Simulation summary

TiN (in the ZrN lattice) was studied in MACE-MPA-0 (machine-learned potential), where its G$_{Hill}$ equals 62.14 GPa, its VRH-averaged elastic modulus E equals 152.4 GPa, its elastic stiffness c11 equals 125.5 GPa, its elastic stiffness c12 equals 76.37 GPa and its elastic stiffness c44 equals 113.4 GPa. In experiments on unstrained TiN (cubic, Fm-3m), the shear modulus is 192 GPa and the Young's modulus is 370 GPa.

Within SevenNet-l3i5 (machine-learned potential), Co2Al in P-3m1 is found to have a G$_{Hill}$ of 67.22 GPa, a VRH-averaged elastic modulus E of 183.3 GPa, an elastic stiffness c11 of 366.7 GPa, an elastic stiffness c12 of 166.6 GPa, an elastic stiffness c13 of 148.2 GPa and an elastic stiffness c33 of 355.5 GPa.